Simulation summary

tetragonal Sn₃Zn₂CdN₆ in I4̄2d, #122 | r2SCAN+rVV10 | magnetization M: 0.00 μB per atom
tetragonal Os₂ThP₂ in P4/nmm, #129 | r²SCAN | magnetization M: 0.00 μB per atom
tetragonal Mg₄Gd₄CaLi₂Si₄O₁₆F₈ in I4₁22, #98 | HSE06 (remark: the magnetic order is undecided) | magnetization M: 0.00 μB per atom
ErTmAu2 in Amm2 | r²SCAN (remark: 4f moments left out) | magnetization M: 0.00 μB per atom
trigonal Mg₃₀BaB₄₂ in P31m, #157 | r²SCAN | magnetization M: 0.00 μB per atom
cubic ZnAg₂F₄ in Fd3̄m, #227 | r²SCAN | magnetization M: 0.00 μB per atom
monoclinic VF₄ in P2₁/c, #14 | r2SCAN+U+rVV10 | magnetization M: 0.00 μB per atom
tetragonal NbS in P4/nmm, #129 | r2SCAN+rVV10 | magnetization M: 0.00 μB per atom